{"formula": "MgTbNi", "sg": "Cmcm, orthorhombic", "xc": "DFT-PBEsol", "net magnetic moment μ [Bohr magnetons per atom]": 2.0}